Calculated properties

| Formula | Symmetry | System | Functional | Remark | Result | experimental value |
|---|---|---|---|---|---|---|
| La3InB | Pm-3m, No. 221 | - | PBEsol | - | DOS within ~0.2 eV of EF 1.014 states/eV per atom; Hill shear modulus 26.78 GPa; VRH Young's modulus 68.08 GPa; C11 86.89 GPa; C12 30.89 GPa; C44 26.00 GPa | - |
| HfSiTe | - | two-dimensional (2D) nanosheet, under an in-plane biaxial strain of +2% | PBEsol | without LO-TO splitting | maximum zone-center phonon frequency (no LO-TO splitting) 321 cm-1 | - |
| AgInCr2O8 | I-4, No. 82 | biaxial ε∥ = -0.8%, (001) plane | PET-OMAD-S (machine-learned potential) | - | cell volume per atom 11.2 Å³/atom | - |
| Mn2CrCo | Pmm2, No. 25 | - | PET-OMat-S (machine-learned potential) | without LO-TO splitting | maximum zone-center phonon frequency (no LO-TO splitting) 309 cm-1 | - |
| ZnSiN2 | R-3m, No. 166 | - | MACE-MPA-0 (machine-learned potential) | - | C11 422.2 GPa; C12 116.6 GPa; C13 46.56 GPa; C33 324.6 GPa; C44 -13.52 GPa | - |
| hcp Ni | P63/mmc | +3% biaxial strain in the (0001) plane | PET-OMat-S (machine-learned potential) | - | elastic strain energy 21.02 meV/atom; mean in-plane stress σ∥ (positive = tensile) 9.630 GPa | - |
| Tl3AsSe3 | R3m, No. 160 | - | PBE | - | theoretical min. direct gap 0.731 eV | band gap = 1.3 eV |
| YAgSTe | Pmm2 | - | r2SCAN | doubtful | conduction-band effective mass 0.49 m0 | - |
| Pb2BiNbO6 | Amm2, No. 38 | biaxial ε∥ = -3%, (010) plane | r2SCAN | - | cell length a 7.795 angstrom; b 6.586 angstrom; c-axis length 6.409 angstrom; density 8.199 g/cc; average nearest-neighbour interatomic distance 2.067 angstrom; smallest first-neighbour distance of niobium 1.824 angstrom | - |
| Sr2MnReO6 | Fm-3m, No. 225 | - | PBE | doubtful | DOS within ~0.2 eV of EF 0.349 states/eV per atom; spin polarization ratio near the Fermi energy -11.90 %; highest spin moment of any atom 2.801 μB | - |
| cubic BaTiO3 | Pm-3m | +0.8% biaxial strain in the (110) plane | PBE | - | density 5.910 g/cc; average nearest-neighbour interatomic distance 2.177 angstrom; smallest first-neighbour distance of barium 2.827 angstrom; maximum first-shell Ba–neighbour separation r_max 2.862 angstrom; perpendicular strain ε⊥ along the (110) normal -0.444 % | unstrained BaTiO3 (cubic, Pm-3m): density = 6.017 g/cm³ (above 393 K) |
| P2O3 | Pccn, No. 56 | - | LDA | - | theoretical min. direct gap 1.867 eV | - |
| YMnCo | Imma, No. 74 | biaxial ε∥ = -2%, (001) plane | PBEsol | - | DOS within ~0.2 eV of EF 1.126 states/eV per atom; spin polarization ratio near the Fermi energy -14.37 %; highest spin moment of any atom 2.034 μB; elastic strain energy 5.564 meV/atom; mean in-plane stress σ∥ (positive = tensile) -2.821 GPa | - |
| Ni4GeSi | C2/m | - | PBEsol | - | DOS within ~0.2 eV of EF 0.392 states/eV per atom | - |
| GaB3As4 | Imm2, No. 44 | 3 GPa | LDA | - | DOS within ~0.2 eV of EF 0.102 states/eV per atom | - |
| MoSeTe | P-6m2, No. 187 | - | r2SCAN+rVV10 | - | conduction-band effective mass 0.65 m0 | - |